{"formula": "monoclinic HfNbNiGe2", "sg": "C2/m", "xc": "r²SCAN", "unscreened plasma frequency [eV]": 2.46, "√⟨v_F²⟩ [×10⁵ m/s]": 2.82, "ρ0λ product [×10⁻¹⁶ Ω m²]": 25.1, "minimum plasma frequency [eV]": 2.16, "ħω_p (max) [eV]": 2.81, "resistivity–mean free path product along the best axis [×10⁻¹⁶ Ω m²]": 18.7}
{"formula": "ZrGa6Al", "sg": "Cmmm", "xc": "r²SCAN", "unscreened plasma frequency [eV]": 6.05, "√⟨v_F²⟩ [×10⁵ m/s]": 8.68, "ρ0λ product [×10⁻¹⁶ Ω m²]": 12.7, "minimum plasma frequency [eV]": 5.14, "ħω_p (max) [eV]": 6.70, "resistivity–mean free path product along the best axis [×10⁻¹⁶ Ω m²]": 10.4}
{"formula": "Y2Pt4Ge3Sb", "sg": "P-4m2", "xc": "r²SCAN", "unscreened plasma frequency [eV]": 3.95, "√⟨v_F²⟩ [×10⁵ m/s]": 4.64, "ρ0λ product [×10⁻¹⁶ Ω m²]": 15.7, "minimum plasma frequency [eV]": 3.43, "ħω_p (max) [eV]": 4.19, "resistivity–mean free path product along the best axis [×10⁻¹⁶ Ω m²]": 13.5}
{"formula": "orthorhombic Rh5Ir", "sg": "Cmmm", "xc": "r²SCAN", "unscreened plasma frequency [eV]": 8.59, "√⟨v_F²⟩ [×10⁵ m/s]": 5.85, "ρ0λ product [×10⁻¹⁶ Ω m²]": 4.15, "minimum plasma frequency [eV]": 7.97, "ħω_p (max) [eV]": 9.13, "resistivity–mean free path product along the best axis [×10⁻¹⁶ Ω m²]": 3.74}
{"formula": "tetragonal NiPd3Se4", "sg": "P42/m", "xc": "r²SCAN", "unscreened plasma frequency [eV]": 0.38, "√⟨v_F²⟩ [×10⁵ m/s]": 1.80, "ρ0λ product [×10⁻¹⁶ Ω m²]": 708, "minimum plasma frequency [eV]": 0.32, "ħω_p (max) [eV]": 0.41, "resistivity–mean free path product along the best axis [×10⁻¹⁶ Ω m²]": 660}
{"formula": "monoclinic Rh6BSb2", "sg": "C2/m", "xc": "r²SCAN", "unscreened plasma frequency [eV]": 2.47, "√⟨v_F²⟩ [×10⁵ m/s]": 2.16, "ρ0λ product [×10⁻¹⁶ Ω m²]": 18.6, "minimum plasma frequency [eV]": 2.36, "ħω_p (max) [eV]": 2.65, "resistivity–mean free path product along the best axis [×10⁻¹⁶ Ω m²]": 16.4}
{"formula": "tetragonal YTa2Pd9", "sg": "P4/mmm", "xc": "r²SCAN", "unscreened plasma frequency [eV]": 2.24, "√⟨v_F²⟩ [×10⁵ m/s]": 1.86, "ρ0λ product [×10⁻¹⁶ Ω m²]": 21.7, "minimum plasma frequency [eV]": 1.73, "ħω_p (max) [eV]": 2.46, "resistivity–mean free path product along the best axis [×10⁻¹⁶ Ω m²]": 18.0}
{"formula": "Heusler UAu2In", "xc": "r²SCAN", "unscreened plasma frequency [eV]": 3.98, "√⟨v_F²⟩ [×10⁵ m/s]": 4.82, "ρ0λ product [×10⁻¹⁶ Ω m²]": 15.8}
{"formula": "orthorhombic LaCuGa", "sg": "Pnma", "xc": "r²SCAN", "unscreened plasma frequency [eV]": 3.20, "√⟨v_F²⟩ [×10⁵ m/s]": 3.75, "ρ0λ product [×10⁻¹⁶ Ω m²]": 19.5, "minimum plasma frequency [eV]": 2.79, "ħω_p (max) [eV]": 3.41, "resistivity–mean free path product along the best axis [×10⁻¹⁶ Ω m²]": 16.5}
{"formula": "tetragonal V2WSi2", "sg": "P4/mbm", "xc": "r²SCAN", "unscreened plasma frequency [eV]": 3.78, "√⟨v_F²⟩ [×10⁵ m/s]": 3.30, "ρ0λ product [×10⁻¹⁶ Ω m²]": 12.2, "minimum plasma frequency [eV]": 3.05, "ħω_p (max) [eV]": 4.09, "resistivity–mean free path product along the best axis [×10⁻¹⁶ Ω m²]": 10.3}
{"formula": "orthorhombic TiRhGe", "sg": "Ima2", "xc": "r²SCAN", "unscreened plasma frequency [eV]": 1.60, "√⟨v_F²⟩ [×10⁵ m/s]": 1.50, "ρ0λ product [×10⁻¹⁶ Ω m²]": 31.7, "minimum plasma frequency [eV]": 1.16, "ħω_p (max) [eV]": 2.12, "resistivity–mean free path product along the best axis [×10⁻¹⁶ Ω m²]": 19.2}
{"formula": "tetragonal MgHfPd2Bi2", "sg": "I-42d", "xc": "r²SCAN", "unscreened plasma frequency [eV]": 0.32, "√⟨v_F²⟩ [×10⁵ m/s]": 2.43, "minimum plasma frequency [eV]": 0.26, "ħω_p (max) [eV]": 0.35}